Calculated properties

Compound & Symmetry & System & Functional & Result \\
\hline
Ge₂Bi₂Te₅ & Cm, no. 8 & under biaxial strain of -0.8% in the (001) plane & LDA & strain energy Es 1.310 meV atom⁻¹; mean in-plane stress σ∥ (positive = tensile) -0.846 GPa \\
pyrochlore La₂Ti₂O₇ & - & [110] axis strained by +1.5%, remaining dimensions unchanged & LDA & strain energy Es 2.902 meV atom⁻¹; stress along the uniaxial loading direction (positive for tension) 4.869 GPa \\
fcc Ti & - & under biaxial strain of -1.5% in the (110) plane & GFN1-xTB (tight binding) & strain energy Es 6.219 meV atom⁻¹; mean in-plane stress σ∥ (positive = tensile) -3.921 GPa \\
Ge₃SiO₈ & P2, no. 3 & [001], [010] shear strain component = +1.5% & PET-OMat-S+D3(BJ) (machine-learned potential) & strain energy Es 0.870 meV atom⁻¹; shearing stress 2.059 GPa \\
AlGaAs₂ & P4̄m2, no. 115 & under biaxial strain of +1.6% in the (001) plane & PBEsol & strain energy Es 3.793 meV atom⁻¹; mean in-plane stress σ∥ (positive = tensile) 1.683 GPa \\
CdHgSeTe & P3m1, no. 156 & [0001], [112̄0] shear strain component = +2.25% & LDA & strain energy Es 0.576 meV atom⁻¹; shearing stress 0.269 GPa \\
FeCo₂Si₆ & P3̄m1, no. 164 & uniaxial [0001] strain of +1% & PET-OMat-S (machine-learned potential) & strain energy Es 0.664 meV atom⁻¹; stress along the uniaxial loading direction (positive for tension) 1.558 GPa \\
La₂Ni₅Cu₅ & Amm2, no. 38 & under biaxial strain of -1.5% in the (001) plane & PET-OMat-S (machine-learned potential) & strain energy Es 3.832 meV atom⁻¹; mean in-plane stress σ∥ (positive = tensile) -2.822 GPa \\
CuMnSb & I4̄m2, no. 119 & (001) biaxial strain, ε∥ = +2%, ε⊥ = 0 & MACE-MPA-0 (machine-learned potential) & strain energy Es 6.142 meV atom⁻¹; mean in-plane stress σ∥ (positive = tensile) 2.493 GPa \\
Hf₃TiAl₂C₂ & P3m1, no. 156 & (101̄0) biaxial strain, ε∥ = +1.5%, ε⊥ = 0 & PET-MAD-S 1.6 (machine-learned potential) & strain energy Es 7.151 meV atom⁻¹; mean in-plane stress σ∥ (positive = tensile) 4.693 GPa \\
AlGa₂SbAs₂ & P3m1, no. 156 & under biaxial strain of +2% in the (101̄0) plane & PET-MAD-S 1.6 (machine-learned potential) & strain energy Es 7.602 meV atom⁻¹; mean in-plane stress σ∥ (positive = tensile) 2.387 GPa \\
Janus SnSSe & - & (0001) biaxial strain, ε∥ = +1%, ε⊥ = 0 & PBE+D3(BJ) & strain energy Es 2.114 meV atom⁻¹; mean in-plane stress σ∥ (positive = tensile) 1.382 GPa \\
Ge5Si3 & Pmm2 & +0.75% uniaxial strain along [100] & Tersoff (force field) & strain energy Es 0.556 meV atom⁻¹; stress along the uniaxial loading direction (positive for tension) 1.097 GPa \\
Li₂TaNbO₆ & C2, no. 5 & uniaxial [010] strain of +2.4% & SevenNet-l3i5+D3(BJ) (machine-learned potential) & strain energy Es 3.298 meV atom⁻¹; stress along the uniaxial loading direction (positive for tension) 3.729 GPa \\
Ru3RhCo2Al6 & Cm & -2.4% biaxial strain in the (001) plane & PBE & strain energy Es 20.30 meV atom⁻¹; mean in-plane stress σ∥ (positive = tensile) -10.86 GPa \\
Mo₂SeTe₃ & P3m1, no. 156 & under biaxial strain of +2.4% in the (0001) plane & rev-vdW-DF2 & strain energy Es 13.13 meV atom⁻¹; mean in-plane stress σ∥ (positive = tensile) 3.603 GPa \\